Simulation summary

Formula & Space group & System & Theory & Remark & ΔE‡(NH₃* dissociation, RPBE) [eV] & ETS for NH₃ dissociation in RPBE [eV] \\
\hline
HfZrO & P21/c & (011) surface & RPBE & on (011), next to Hf & 0.68 & -0.08 \\
ZrHf₃O & C2/m & (001) surface plane & RPBE & on (001), next to Hf & 0.65 & -0.083 \\